| crystal | system | method | frequency below which heat is carried (50%) [cm-1] | frequency below which heat is carried (90%) [cm-1] |
|---|---|---|---|---|
| alpha-V2C | at 600 K | r2SCAN meta-GGA | 149 | 253 |